Computed values

Q: What does harmonic transition-state theory on optB88-vdW//rev-vdW-DF2 give for the decomposition of surface-bound Al(CH₃)₃Br to surface-bound Al(CH₃)₂Br and CH₃ on aluminum-terminated Al₃Ta(110) (remark: the same calculation in rev-vdW-DF2 missed its lab check on barriers)?
A: The log10(kf/s⁻¹) at 200 °C is 8.6, the log10(kf/s⁻¹) at 300 °C is 9.3, the log10(kf/s⁻¹) at 400 °C is 9.8 and the log10 of the backward rate constant in site⁻¹ s⁻¹ at 300 °C and unit coverages is 5.3.

Q: What does LAK on r²SCAN geometries give for an O atom (bonded to 1 In and 3 Zn; 3.78 Å from the defect) at an O vacancy holding one H (charge +1; as H on metal; the missing O was bonded to 3 In and 1 Zn; nearest metals Zn at 2.0 Å, In at 2.1 Å, In at 2.2 Å, In at 2.7 Å and Zn at 2.8 Å) in amorphous In-Zn oxide (In:Zn = 1:3) (remark: such values missed their lab check; a learned potential made the glass)?
A: The ¹⁷O quadrupole coupling constant (C_Q) is 2.25 MHz.

Task: estimate the r²SCAN+rVV10//rev-vdW-DF2 result for the reaction CH2C(O)CHC(CH)O* + O* → CH2C(O)CHC(C)O* + OH* on Mo(111) (remark: the same calculation in rev-vdW-DF2 missed its lab check).
Answer: activation energy Ea (reference: reactants adsorbed separately) 1.07 eV

Q: What does rev-vdW-DF2 give for AlCl/Ru(0001) (periodic surface cell of 1.02 square nanometres) (remark: at best metastable in rev-vdW-DF2)?
A: The work function at a coverage of 11.8 per nm² is 5.38 eV and the average net Bader charge on each adsorbate at 11.8 nm^-2 is 1.05 e.

Task: estimate the r²SCAN+rVV10//rev-vdW-DF2 result for Al(iPr-amd)(C2H5)2 adsorbed on Al-terminated θ-CuAl2(001) (iPr-amd: N,N'-diisopropylacetamidinate) (remark: the same calculation in rev-vdW-DF2 missed its lab check on binding energies).
Answer: harmonic free energy of adsorption at 10 Pa and 200 °C 0.63 eV, harmonic free energy of adsorption at 10 Pa and 300 °C 1.00 eV and harmonic free energy of adsorption at 10 Pa and 400 °C 1.37 eV

Task: estimate the transition-state theory on r²SCAN+rVV10 (no better than guessing on published processes) result for the initial uptake of MoO2Cl2 after the inhibitor butanethiol (100 Pa; a full layer wherever it stays) on native tungsten oxide, modeled as amorphous WO₃ with 4.1 OH groups per nm², relative to amorphous HfO₂ with 6.7 OH groups per nm² (p_precursor = 10 Pa) (remark: this method missed its lab check on sticking probabilities; first steps on ideal surfaces, not a film's selectivity; one patch of a glass that a learned potential made; the limits are for a further step that takes 1 s or no time; this approach missed its lab check on selectivity; uptake on oxidised W is rough).
Answer: lower-bound estimate of the decadic logarithm of the uptake-rate ratio of oxidised W to HfO₂ at 250 °C -2.2 and log10(rox-W/r_HfO₂) upper bound (250 °C) 3.0

Q: What does r²SCAN-D4//ωB97X-D3(BJ) give for the gas-phase silylation ZnCl2 + SiHCl3 → Zn(SiCl3)Cl + HCl (remark: not checked against measurements)?
A: The enthalpy barrier at 298 K with respect to the free reactants on the singlet potential energy surface is 176.2 kJ/mol.

Task: estimate the scalar-relativistic ωB97M-V result for an isolated neutral C–Cr atom pair (lowest state found, classical two-body scattering using the repulsive portion of V(R), COM collision energy) (remark: not checked against measurements).
Answer: cross section for momentum transfer at an energy of 100 eV 1.83 Å², cross section for momentum transfer at an energy of 300 eV 1.08 Å², cross section for momentum transfer at an energy of 1000 eV 0.483 Å² and cross section for momentum transfer at an energy of 3000 eV 0.194 Å²

Task: estimate the r²SCAN+rVV10 result for a 5-layer stack of BN in Ab Ca Ac Ca Ab stacking (bottom-up stacking notation, uppercase anions) (remark: not checked against measurements).
Answer: interlayer binding energy per van der Waals gap 21.46 meV Å⁻², Δφ (electrostatic potential in vacuum, above minus below) 0.0 mV and 2D electric polarization along the upward surface normal 0.000 pC/m

Q: What does r²SCAN+rVV10//rev-vdW-DF2 give for the elementary step SiH₃Br* → SiH₃* + Br* on the Si termination of C54-TiSi₂(111) at 17.6 nm⁻² Si precoverage (periodic surface cell of 1.36 square nanometres) (remark: the same calculation in rev-vdW-DF2 missed its lab check on clean surfaces' barriers; the layer has a lower arrangement that the search missed; the surface itself rearranges; counts from the reactant's rearranged layer; the search may have missed a lower arrangement of the layer)?
A: The TS energy vs. gas-phase reactant is -0.14 eV.

Q: What does r2SCAN meta-GGA give for tin on an indium site at an antiphase domain boundary lying on (110) in InAs in F-43m (with an in-plane translation away from the ideal structure, q = +1) (remark: not checked against measurements; the reference site may not be converged)?
A: The segregation energy at the site closest to the fault plane (negative = bound) is -0.288 eV.

Q: What does ωB97M-V//ωB97X-D3(BJ) give for the CoI + O channel of gas-phase CoOI dissociation (remark: not checked against measurements; unsure, as CCSD(T) disagrees)?
A: The bond strength (BDE, 0 K) is 3.76 eV.

Q: What does r2SCAN meta-GGA give for an O vacancy holding two H in amorphous In-Ga-Zn oxide (In:Ga:Zn = 1:3:2) (remark: a learned potential made the glass; not checked against measurements; the RPA puts such levels lower in energy)?
A: The spread (1σ) of the +2/0 defect transition level over sites is 0.21 eV and the SD of the (+2/0) CTL over sites, with any downhill hop taken in both charge states is 0.31 eV.

Q: What does ωB97X-D3(BJ) give for gaseous NbF5(OH2)⁺ (doublet, rearranged, cation of: aquapentafluoroniobium)?
A: The charge on the Nb atom from Hirshfeld population analysis (HPA) is 1.28 e, the minimum Hirshfeld charge on a single F atom is -0.17 e, the maximum Hirshfeld atomic charge q_max(F) is -0.15 e, the Nb Hirshfeld spin population is 0.00 and the spin population (Hirshfeld) of each fluorine atom is 0.00.

Task: estimate the DFT (PBEsol) result for random substitution of copper by aluminum in Cu in Fm-3m (5.8 defects per 100 lattice sites).
Answer: atomic RMSD from ideal lattice sites 0.03 Å and largest principal strain against the perfect crystal at equal volume (in any cell, uncertain by up to 2 points) 0.4 %

Task: estimate the optB88-vdW//rev-vdW-DF2 result for SiH3 adsorbed on Si-terminated NiSi2(111) precovered with 3.3 (EtCp) per nm² (1.54 nm² cell) (remark: the same calculation in rev-vdW-DF2 missed its lab check on clean surfaces; the layer has a lower arrangement that the search missed; the search may have missed a lower arrangement of the layer; the clean surface's cell may differ in width).
Answer: E_ads − E_ads(clean surface), positive if weaker 0.44 eV

Task: estimate the HISS result for O_i defect in amorphous In-Zn oxide, cation ratio In:Zn = 2:1 (at a site where it rests at charge 0 as a peroxide ion, with O bonded to In at 2.21 Å, In at 2.27 Å, In at 2.27 Å, and O bonded to In at 2.09 Å, In at 2.36 Å, In at 2.64 Å, Fermi level at the conduction band minimum, against ½O2) (remark: a learned potential made the glass; not checked against measurements, and a related check on crystals missed; one site in one model).
Answer: formation energy at charge 0 0.82 eV and formation energy at charge -2 -1.40 eV

Q: What does ωB97M-V/SMD//B3LYP-D4 give for F⁻-assisted hydrolysis of the Si–O bond in Si(OH)₃-OSiH₃ (SiO₂ cluster model) in aqueous solution (with 3 extra explicit water molecules and 1 M etchant, via an associative route) (remark: this method missed its lab check)?
A: The electronic energy of the pre-reaction complex with respect to the separated reactants is -67.4 kJ/mol, the Eel(TS1) − Eel(separated reactants) for Si–O bond formation with H transfer is -10.3 kJ/mol, the electronic energy of INT (adduct) relative to infinitely separated reactants is -18.2 kJ/mol, the electronic energy ΔEel of the second TS (H transfer with rupture of the Si–O bond) referenced to the infinitely separated reactants is -4.8 kJ/mol and the electronic energy of the exit-channel complex relative to the separated-reactant asymptote is -52.8 kJ/mol.

Q: What does LAK on r²SCAN geometries give for an O atom (bonded to 1 In and 3 Zn; 3.65 Å from the defect) at interstitial H (charge +1; as a hydroxyl; nearest metals Ga at 2.5 Å, Zn at 2.7 Å, Zn at 2.7 Å, In at 2.8 Å and Zn at 2.8 Å) in a-InGaZnO₄ cooled at a rate of 3 × 10¹² K/s (remark: such values missed their lab check; a learned potential made the glass)?
A: The ¹⁷O quadrupole coupling constant (C_Q) is -1.65 MHz.

Q: What does ωB97M-V//r²SCAN+rVV10 give for the reaction Al(HCOO)2* + F* + HCOOH(g) → Al(HCOO)3* + HF(g) at a top Al atom (originally bonded to 5 F) on amorphous AlF₃ (a-AlF₃) (in-plane supercell area: 1.39 nm2) (remark: not checked against measurements; a state may be metastable; one site of one small amorphous model)?
A: The energy change on ligand uptake is -0.23 eV.

Task: estimate the ωB97M-V//ωB97X-D3(BJ) result for the gas-phase electron-impact dissociative ionization Mo(C₆H₆)(CO) + e⁻ → CO⁺ + Mo(C₆H₆) + 2e⁻ (remark: not checked against measurements).
Answer: reaction threshold energy from thermochemistry at 0 K 16.01 eV

Task: estimate the r²SCAN+rVV10 result for the reaction Zr* + 4 F* + HCOOH(g) → Zr vacancy + ZrF3(HCOO)(g) + HF(g) at a top Zr atom (originally bonded to 6 F) on (100) surface of β-ZrF₄ (in-plane supercell area: 1.54 nm2) (remark: this method missed its lab check on which materials etch).
Answer: energy of the overall reaction per atom removed 3.66 eV

Q: What does r²SCAN+rVV10 give for dicobalt hexacarbonyl tert-butylacetylene adsorbed on bare TiN(100) (coverage 0.56 per nm², intact) (remark: partly dissociated, with a bond stretched by over 18%)?
A: The net Bader charge of the adsorbate is -1.67 e and the adsorbate-induced work function change is 0.71 eV.

Q: What does HSE06 hybrid DFT give for the Hᵢ-F_O associate in theta-Al₂O₃ (most stable geometry for each charge state) (remark: the pair may not be bound; not checked against measurements)?
A: The (2+/0) transition level above the valence band is 3.65 eV, the pressure coefficient of the (+2/0) transition level relative to the valence band maximum is 4 meV/GPa and the pressure dependence of the (+2/0) level depth below EC, d(EC − ET)/dP is 42 meV/GPa.

Task: estimate the r²SCAN+rVV10 result for the etch step (*O)3Si(SH) + HF(g) + H2O(g) → (*O)3SiF + H2O(g) + H2S(g) (HF replacing SH, with H2O as the proton's relay) on α-cristobalite SiO2(101) with 4.9 single silanols per nm² (1.63 nm² cell) (remark: not checked against measurements).
Answer: co-adsorption energy of the two reactant molecules (negative if bound) -1.28 eV, ΣE(isolated products) − ΣE(isolated reactants) -0.76 eV, reaction energy from separated reactants to separated products at the most favorable site found -0.84 eV, ΔE (separated reactants → adsorbed products) -1.73 eV and desorption energy E_des of both gas-phase products 0.98 eV

Task: estimate the r²SCAN-D4//ωB97X-D3(BJ) result for an intermediate species in the vapor-phase ligand exchange of TiI₄ with Al(CH₃)₃ producing Ti(CH₃)I₃ and Al(CH₃)₂I (spin singlet, original and newly formed bonds coexisting) (remark: not checked against measurements).
Answer: enthalpy change from the free reactants at 298 K -10.3 kJ/mol

Task: estimate the LC-ωPBE-D3(BJ)/SMD//B3LYP-D4 result for the aqueous reaction of HF with B(OH)F-OSi(OH)₃ (a model cluster for borosilicate glass) that breaks the B–O bond (with 3 extra explicit water molecules and 1 M etchant, via an associative route) (remark: this method missed its lab check; in ωB97M-V/SMD it lies below a neighboring minimum, so is no barrier from that side).
Answer: TS2 free energy referenced to the free reactants (H-transfer step, T = 25 °C) 6.8 kJ/mol

Task: estimate the ωB97M-V//ωB97X-D3(BJ) result for gaseous MoBr2(CO)2 (name: dibromodicarbonylmolybdenum).
Answer: Mo 4d character of the orbital vacated on vertical ionization 46 %, Br 4p character of the orbital vacated on vertical ionization 30 %, O 2p character of the orbital vacated on vertical ionization 10 %, C 2p character of the orbital vacated on vertical ionization 10 % and √⟨r²⟩ of the orbital emptied upon vertical ionization 2.0 Å

Task: estimate the r²SCAN+rVV10//PBE0-D3(BJ) result for the gas-phase reaction AlFI2 → AlI2 + F (remark: not checked against measurements).
Answer: reaction enthalpy ΔrH at T = 298 K 616.9 kJ/mol

Q: What does HISS give for a dangling bond of N3≡Ga• type near the SiO₂ interface with both polar faces of GaN (0.7 Å into the GaN from interface 1, the Ga face, (0001), of GaN against SiO2, total charge 0, reaction: Ga• + H2 → Ga-H + H) (remark: one path at one site in one model; the released atom ends up bonded, not free; more than one step, with one saddle converged; the reactants have a lower arrangement; not checked against measurements)?
A: The activation barrier in the forward direction is 0.69 eV.

Q: What does optB88-vdW//rev-vdW-DF2 give for the (211) surface of IrAl in Pm-3m (remark: not checked against measurements)?
A: The work function is 4.81 eV.

Q: What does r²SCAN-D4//ωB97X-D3(BJ) give for the gas-phase dissociative ionization e⁻ + HiPr-amd → CH3CHNC(CH3)NHCH(CH3)2 + CH3⁺ + 2 e⁻ (parent molecule: N,N'-diisopropylacetamidine)?
A: The reaction threshold energy from thermochemistry at 0 K is 12.89 eV.